Calculated properties

Ti10PdSb5 (I422) by r²SCAN -> volume 18.1 Å³/atom
TaTi3 (Cmcm) by r²SCAN -> volume 17.5 Å³/atom